r2SCAN-D4//PBE0-D3(BJ) run on gas-phase reaction FeI → Fe + I (remark: a ground state's spin is unsure) finished: BDE at 298 K = 246.5 kJ mol⁻¹
B3LYP-D4/C-PCM run on first intermediate in the cleavage of the In–P bond of the InP cluster model In(OH)2(H2O)-PH2 by H2SO4 in aqueous solution, 3 further explicit waters, etchant at 1 mol/L, its parts already together, a path on which the metal first binds the new group; at this point: with the bond whole and a new group other than water on the metal finished: internuclear distance of the scissile In–P bond to the leaving group = 2.492 Å
transition-state theory on HSE06-D3(BJ)//r2SCAN+rVV10 run on amorphous MoO3 slab with a surface OH density of 4.1 per nm², modeling the native oxide on molybdenum, MoO2Cl2 adsorbed on a full inhibitor layer of butylphosphonic acid (bound by BuPO3H2 + OH* → PC4H10O3* + H2O; 3.4 per nm²), less one molecule per cell,, 1.46 nm² surface unit cell (remark: not checked against measurements; one patch of a glass that a learned potential made; the reference layer relaxed to a lower form; with estimated vibrations) finished: common logarithm of k_des in s⁻¹ for the molecularly adsorbed species leaving intact at 250 °C = 10.5, common logarithm of k_des in s⁻¹ for the molecularly adsorbed species leaving intact at 400 °C = 12.2
DFT-HSE06 run on beta-silicon nitride, N interstitial, charge -2, spin 1/2, about C1 symmetry, nucleus: Si with 5 N at 1.75 to 1.89 Å, 1.83 Å from the atom with the most spin (remark: this charge is never the stable one) finished: N↑ − N↓ in the atom's Voronoi cell = 0.005 electrons, s-orbital spin population in the atom's PAW sphere = -0.001 electrons, d contribution to the site's PAW-sphere spin magnetisation = 0.005 electrons
LAK on r2SCAN geometries run on glassy InGaZnO4, Ga atom (neighbours O at 1.81, 1.81, 1.86 and 1.88 Å; nearest metal Ga at 2.85 Å; 2.46 Å from the defect) at interstitial H (charge 0; as H on metal; nearest metals Zn at 2.0 Å, Ga at 2.5 Å, Zn at 2.6 Å, Ga at 2.8 Å and Ga at 3.2 Å) (remark: a learned potential made the glass; the structure isn't a minimum in HSE06; this form is never the stable one in HSE06) finished: s-orbital spin population in the atom's PAW sphere = -0.003 electrons, p spin population ρp inside the atom's PAW sphere = -0.003 electrons, net spin of d character in the atom's projector augmented-wave sphere = 0.003 electrons
optB88-vdW//rev-vdW-DF2 run on TiF2 adsorbed on Si/Ti-terminated Ti5Si3(0001) (remark: the same calculation in rev-vdW-DF2 missed its lab check; the program warned about an electronic state) finished: energy of formation from Ti(s), HF(g) and H2(g) = -4.74 eV
r2SCAN+rVV10 run on (010) surface of brookite (Pbca) TiO2, long axis a, bare, lowest termination found (remark: not checked against measurements) finished: surface energy = 1.28 J/m²
PBE0-D3(BJ)//ωB97X-D3(BJ) run on dissociative ionization of gas-phase RhO3 by electron impact to give RhO2⁺ + O + 2e⁻ (remark: not checked against measurements) finished: thermochemical reaction threshold ΔE(0 K) = 13.06 eV
rev-vdW-DF2//r2SCAN+rVV10 run on initially clean Al(111) after adsorption of 4.8 Br atoms per nm², reaction 1/2 Br2(g) → Br(surface), surface unit cell of 0.83 nm² (remark: r2SCAN+rVV10 missed its lab check; a rebuilt layer, which a real surface needn't reach) finished: mean ΔE_rxn from zero up to this coverage = -1.79 eV, mean differential reaction energy over the coverage step from 3.6 per nm² to this coverage = -1.92 eV
r2SCAN+rVV10 run on polar orthorhombic (Pca21) HfO2 with Pb on 9.38% of the cation sites and compensating vacancies on 4.69% of the O sites, stress-free, one quasi-random Hf29Pb3O61 cell (remark: not checked against measurements) finished: bulk modulus K (VRH) = 167 GPa, VRH shear modulus = 94 GPa
G0W0 from r2SCAN + r2SCAN relaxation energies run on HZO (HfZrO4) (P-1), N interstitial, alloy with ordered site occupancies (remark: a lower state may be missing; the host's gap may be too narrow; not converged with the cell's size; not checked against measurements) finished: (3+/2+) level relative to the valence band maximum = 0.86 eV, (2+/1+) level relative to the valence band maximum = 1.79 eV
LAK on r2SCAN geometries run on In-Ga-Zn oxide (amorphous, 5:1:3 metal atomic ratio), In atom (bonded to 5 O; to 6 O without the defect; 2.34 Å from the defect) at an O vacancy (charge 0; the missing O was bonded to 4 In; nearest metals In at 1.8 Å, In at 2.2 Å, In at 2.3 Å, In at 2.5 Å and In at 3.7 Å) (remark: such values missed their lab check, which had only other elements; a learned potential made the glass) finished: ¹¹⁵In C_Q = 283 MHz
rev-vdW-DF2//r2SCAN+rVV10 run on NH2 adsorbate on Si(110) with a complete Si–H termination layer, coverage 0.80 per nm², reacted: NH3 (with H from the surface, on Si) (remark: not checked against measurements; electrons probably enter the slab's conduction band, so it's sensitive to the cell and method; other products may be lower) finished: reactive adsorption energy from the gas (negative if exothermic) = -1.85 eV
r2SCAN-D4/SMD//B3LYP-D4 with 12 explicit outer waters run on the aqueous equilibrium [Fe(NH3)2(H2O)4]²⁺ ⇌ [Fe(NH3)2(OH)(H2O)2]⁺ + H2O + H⁺ (remark: the same calculation in ωB97M-V/SMD missed its lab check; the method's mean absolute error on like measurements is 2.6 log units) finished: pKa (25 °C) = 4.9
r2SCAN on r2SCAN+rVV10 geometries run on hydroxylated (-111) face of monoclinic-phase HfO2 bearing 2.3 terminal and 2.3 bridging OH groups per square nanometer, C atom (in C7H9Ru; bonded to 2 H and 2 C) of the adsorbed product of the step O-H* + Ru(EtCp)2 → O-Ru(EtCp)* + EtCpH, adsorption density 0.76 nm⁻² (remark: the product may have lower forms) finished: ground-state QTAIM charge of C = 0.05 e, q_Bader(C) with the core hole (hole charge included) = -1.07 e, Bader electrons gained by the adsorbate upon core-hole creation (overestimates the charge transfer) = 0.17
rev-vdW-DF2 with spin-orbit coupling run on 180°-twisted heterobilayer of PtS2 atop HfS2 with the stacking sequence AbC BaC, stacking notation starts at the bottom, capitals mark anions, common in-plane lattice imposed on the layers (remark: not checked against measurements) finished: theoretical bandgap energy = 0.8 eV
r2SCAN + T-matrix and Boltzmann transport run on alpha-Al2O3 (R-3c), Zn on Al's site, charge -1, no free-carrier scattering, 1e20 defects/cm³ (remark: this method missed its lab check on dopants that give free carriers; the defect's scattering is probably a little low) finished: κL (⊥ c, 300 K) = 31.2 W/m·K, lattice thermal conductivity along the c axis at 300 K = 32.3 W/m·K
B3LYP-D4/C-PCM run on second intermediate in the aqueous oxidation of the Si-Si bond of SiH2F-SiH3 (a cluster model of silicon) by HO2⁻, 3 further explicit waters, etchant at 1 mol/L, multistep oxidation; at this point: adduct finished: d(Si–Si) for the bond to the leaving group = 2.361 Å, Si-O bond length (entering group) = 1.853 Å, angle between the newly formed bond and the leaving-group bond = 94 °
r2SCAN+rVV10 run on bare bixbyite In2O3(111), etch step CH3F(g) → CH3 (on 1 O) + F (on 2 In) (CH3F breaking its C-F bond), 1.78 nm² cell finished: highest occupied level of the slab relative to the vacuum level before reaction = -6.52 eV, slab LUMO energy vs. vacuum before the reaction step = -5.13 eV, change in outward dipole moment per cell from the initial surface to the transition state = 0.39 e Å
optB88-vdW//rev-vdW-DF2 run on splitting of adsorbed BHN(C(CH3)(NCH3))(CH3) into surface-bound BH and N,N'-dimethylacetamidinate fragments on the (111) face of rhodium, Me-amd: N,N'-dimethylacetamidinate (remark: the same calculation in rev-vdW-DF2 missed its lab check; only an estimate, as no saddle converged) finished: ETS − EIS, with the adsorbed reactant as initial state = 0.68 eV
r2SCAN+rVV10 run on amorphous AlN, reaction Al-N + H2 → Al-H + H-N of one molecule with one Al-N bond, at one 1.97 Å bond picked as typical, with the attacked Al bonded to 4 N, and the leaving N to 4 Al at angles of 89°, 107° and 112° to the bond (remark: barely checked against measurements; a learned potential made the glass; other bonds change too; probably about 0.2 eV too low, to judge by coupled cluster on molecules; the search is unsure in glasses with a metal; leaves out any barrier to the bond's final parting) finished: barrier height ΔE‡ relative to the infinitely separated molecule and glass = 2.47 eV, E_act with respect to the molecule's most favorable state next to the bond = 1.19 eV
B2GP-PLYP-D3(BJ)//ωB97X-D3(BJ) run on gas-phase dissociation TiMeF → TiF + CH3 (remark: not checked against measurements) finished: bond strength (BDE, 0 K) = 2.71 eV
transition-state theory on r2SCAN+rVV10 run on Cu self-adatom at a close-packed step on Cu(100) (remark: this method missed its lab check on barriers; the prefactor is assumed, and may be tenfold off) finished: exchange rate per path for step descent at 25 °C = 190 s⁻¹, exchange rate per path for step descent at 100 °C = 23000 s⁻¹, exchange rate per path for step descent at 250 °C = 5.1e+06 s⁻¹, exchange rate per path for step descent at 400 °C = 1e+08 s⁻¹
harmonic transition-state theory on r2SCAN+rVV10//rev-vdW-DF2 run on chlorine transfer from adsorbed SiCl3 to the Si-terminated (10-11) surface of hexagonal MoSi2 to form adsorbed SiCl2 (remark: the same calculation in rev-vdW-DF2 missed its lab check on barriers; the saddle is mainly another motion than the bond's breaking) finished: log10 of the rate constant of the forward reaction in s⁻¹ at 200 °C = 9.0, log10 of the rate constant of the forward reaction in s⁻¹ at 300 °C = 9.6, log10 of the rate constant of the forward reaction in s⁻¹ at 400 °C = 10.0, log10 of the reverse rate constant in s⁻¹ at 300 °C, per site at unit coverages = 1.4
HSE06 ΔSCF on r2SCAN+rVV10 geometries run on dried non-crystalline SiO2 with strained, surface-exposed Si and free OH at an areal density of 1.4 nm⁻², S atom (bonded to 2 H, and to Si of the surface) of intact adsorbed H2S, adsorption density 0.69 nm⁻² (remark: not checked against measurements; one small patch, and a learned potential made the glass; the surface is metastable, as it has a lower form) finished: EB(S 2p3/2) − EB(S 2p3/2 of S bonded to 2 H in gas-phase H2S) = 1.57 eV
r2SCAN + Kubo-Greenwood on PBEsol geometries run on CaAl2 (Fd-3m), randomly distributed Ca vacancies, Ca-site fraction 18%, overall site fraction 5.9/100, no phonons, direction-averaged (remark: not checked against measurements) finished: residual electrical resistivity = 21.9 μΩ·cm, residual resistivity per unit defect concentration = 3.7 μΩ cm per % of sites
transition-state theory on r2SCAN+rVV10 (no better than guessing on published processes) run on TiN(100) (bare) vs. a-Si3N4 (NH2: 4.3 nm⁻², NH: 4.3 nm⁻²), initial uptake of bis(ethylcyclopentadienyl)ruthenium after the inhibitor butyltrihydroxysilane (100 Pa; a layer with a one-molecule gap in each cell wherever it stays), partial pressure of the precursor: 10 Pa (remark: this method missed its lab check on sticking probabilities; first steps on ideal surfaces, not a film's selectivity; one patch of a glass that a learned potential made; the slab has a lower form; this approach missed its lab check on selectivity; uptake on Si3N4 may be too high; uptake on TiN(100) may be too low) finished: log10 of the uptake rate on TiN(100) over that on Si3N4 at 250 °C = -38.3, log10 of the uptake rate on TiN(100) over that on Si3N4 at 350 °C = -32.9
PBEsol + transition-state theory with r2SCAN vibrations run on niobium disilicide (NbSi2) (P6222), vacancy on the Nb sublattice (remark: the same calculation in r2SCAN missed its lab check on diffusion in compounds; a lower path may exist) finished: log10 of the defect diffusion coefficient along the c axis in cm²/s at 300 °C = -42.1
PBE0-D3(BJ) run on gas-phase reaction SiHBr3 → SiHBr2 + Br finished: BDE at 298 K = 368.0 kJ mol⁻¹, molar reaction entropy Δ_rS_m at 298 K and 1 bar = 147 J/(mol K)
B2GP-PLYP-D3(BJ)//ωB97X-D3(BJ) run on the gas-phase ion-pair formation e⁻ + Zr(SiCl3)Cl3 → ZrCl3⁺ + SiCl3⁻ + e⁻ (remark: not checked against measurements) finished: thermochemical reaction threshold ΔE(0 K) = 7.56 eV
DFT-HSE06 run on monoclinic (P21/c) Hf0.5Zr0.5O2 with Ge on 25% of the cation sites, stress-free, one quasi-random Hf12Zr12Ge8O64 cell (remark: not checked against measurements; the monoclinic phase is strongly distorted) finished: mean high-frequency relative permittivity = 4.31
HSE06-D3(BJ) on r2SCAN+rVV10 geometries run on antiparallel ZrSe2 homobilayer switching from AbC AcB to AbC BaC stacking by interlayer sliding, under a normal load of 2 GPa, stacking sequence read from the bottom, uppercase = anion (remark: not checked against measurements) finished: change in the electrostatic potential step (top vacuum minus bottom vacuum) = -138.4 mV, 2D ferroelectric polarization (half the magnitude of the out-of-plane dipole change per area on switching) = 0.613 pC/m